crystal	symmetry	method	calculated band gap [eV]
rhombohedral InB₄NAs₄	R3m	r2SCAN meta-GGA	0.4